formula  symmetry  system  functional  remark  result
Hf2NbO6  P-3m1  +3% biaxial strain in the (0001) plane, other dimensions held  PBEsol  doubtful: the average over energy may be far from the value at the Fermi level itself, and can even change the other way  density of states within about 0.2 eV of the Fermi level 0.741 states/eV per atom
Sn  Ia3̄  -  PBEsol  -  density of states within about 0.2 eV of the Fermi level 0.267 states/eV per atom; energy relative to the diamond structure 57.25 meV/atom
Ag₄PdNiSn₂  Pm  (001) biaxial strain, ε = +2%  revTPSS  -  density of states within about 0.2 eV of the Fermi level 0.396 states/eV per atom
L12 TiRh₃  -  -  LAK  -  density of states within about 0.2 eV of the Fermi level 0.845 states/eV per atom; mean Fermi velocity 4.288 10⁵ m/s
Fe₃Co₃Pt₂  Pmmm  ε_[100] = +1.5%, uniaxial  PBEsol  -  density of states within about 0.2 eV of the Fermi level 0.996 states/eV per atom; spin polarisation near the Fermi level -56.11 %; largest spin moment on one atom 2.779 μB; energy relative to the unstrained cell 1.314 meV/atom
Ag₃InGa₂C₃  P6̄2m  -  PBE  doubtful  density of states within about 0.2 eV of the Fermi level 0.120 states/eV per atom
NbTi₃Si₂Ge₂  Pmm2  -  r2SCAN  -  density of states within about 0.2 eV of the Fermi level 0.466 states/eV per atom
Ni₆SbSe₂  I4mm  at the lattice parameters of Ni₆SbTe₂  optB88-vdW  -  density of states within about 0.2 eV of the Fermi level 0.930 states/eV per atom